First-principles data

Y2TiAlO6 [P4/mmm, tetragonal] was studied in PBE, where its formation energy from the elements equals -3.06 eV atom⁻¹. Within MACE-MPA-0 (machine-learned potential), Mg$_2$Tl$_3$As$_3$ [P4mm] (remark: doubtful: it relaxed to a cell whose proportions differ from the given one's by over 8%) is found to have a volume per atom of 25.2 Å3/atom. Within SevenNet-l3i5+D3(BJ) (machine-learned potential), Sc2InAlO6 [P-6m2] is found to have an elastic constant C$_{44}$ of 79.44 GPa, a Poisson's ratio ν$_H$ in the Hill approximation of 0.335, an aggregate compressional wave velocity V$_P$ of 7.531 km s⁻¹, a transverse elastic wave velocity in the polycrystal of 3.753 km s⁻¹ and a Debye temperature derived from elastic moduli of 550.5 K. PtVGeSi [Pm] was studied in PBEsol, where its formation energy from the elements equals -0.44 eV atom⁻¹. CoFe$_2$Pt [P4/mmm] was studied in PBEsol (remark: not the ground state), where its net magnetic moment μ equals 0.00 μB/atom. Au4InAg [R3] (+1% biaxial strain in the (0001) plane) was studied in PBEsol, where its near-Fermi-level density of states (DOS, window half-width ≈ 0.2 eV) equals 0.314 states/eV per atom and its avg. in-plane stress (+ = tension) equals 1.818 GPa. Hf$_3$Zr$_2$N$_5$ [C2/m] was studied in PET-MAD-S 1.6 (machine-learned potential), where its Hill-averaged shear modulus G$_H$ equals 132.7 GPa, its modulus of elasticity (Hill average) equals 331.0 GPa, its Poisson's ratio ν$_H$ in the Hill approximation equals 0.248, its aggregate compressional wave velocity V$_P$ equals 5.984 km s⁻¹, its transverse elastic wave velocity in the polycrystal equals 3.466 km s⁻¹ and its Debye temperature derived from elastic moduli equals 502.4 K. Pd$_3$Al [Pm$\bar{3}$m] (at the lattice parameters of Ni$_3$Al) was studied in vdW-DF, where its lowest optical phonon frequency at Γ (imaginary shown as negative) equals 194.5 cm⁻¹.